DFT results

crystal  case  method  shortest Ni-Cl distance (center to ligand) [Å]  longest Ni-Cl distance (center to ligand) [Å]  Ni-N distance [Å]  Cl-Ni-Cl angle [degrees]  smallest Cl-Ni-N angle [degrees]  largest Cl-Ni-N angle [degrees]
gaseous NiCl2(NCMe)⁺  doublet, cation of: (acetonitrile)dichloronickel  ωB97X-D3(BJ)  2.150  2.197  1.930  73  117  170